Crystal; System; Theory; Remark; Monolayer thickness (from the uncoated surface's top atom to the molecules', not counting H) [Å]
clean rutile SnO₂ (110) surface; ordered monolayer of the carboxylic acid C5H10O2 (R-COOH → RCOO* + H*, R = butyl, H* on a surface anion), grafting density 4.66 molecules/nm², 2 per simulation cell; rev-vdW-DF2; "this kind of calculation missed its lab check; sensitive to the slab's thickness; not every molecule is bonded to the surface; protons moved, so the layer isn't quite the equation's product"; 6.0
adsorbate-free Pt(111) surface; ordered monolayer of the alkyne C6H10 (R-C≡CH → RCC* + ½ H2, R = butyl), grafting density 3.75 molecules/nm², 1 per simulation cell; rev-vdW-DF2; this kind of calculation missed its lab check; 5.1